First-principles data

Within EAM (force field), B2 CoFe in Pm-3m (under biaxial strain of -2% in the (111) plane) is found to have an energy relative to the unstrained cell of 12.03 meV/atom and a mean in-plane stress, positive in tension of -8.721 GPa.
AlN2Sc in P4/mmm (+3.6% (001) biaxial strain, out-of-plane dimension fixed) was studied in DFT (r2SCAN), where its energy relative to the unstrained cell equals 38.99 meV/atom and its mean in-plane stress, positive in tension equals 15.98 GPa.